{"formula": "ordered PbS0.5Se0.5(110) surface", "sg": "P4mm, No. 99", "case": "18.4-Å-thick slab", "xc": "HSE06@PBE", "ionization potential [eV]": 4.81}
{"formula": "SnS2(110) surface", "sg": "I-42d, No. 122", "case": "13.6-Å-thick slab", "xc": "HSE06@PBE", "ionization potential [eV]": 7.27, "experiment": "SnS2 (P-3m1): ionisation energy 6.44 eV (single crystal, 300 K, slight surface contamination, possible band bending, XPS)"}
{"formula": "InGaAlP3(010) surface", "sg": "Cm, No. 8", "case": "5.9-Å-thick slab", "xc": "LDA", "ionization potential [eV]": 5.68}
{"formula": "ZnCl2(110) surface", "sg": "I-42d, No. 122", "case": "6.2-Å-thick slab", "xc": "HSE06@PBE", "ionization potential [eV]": 8.75}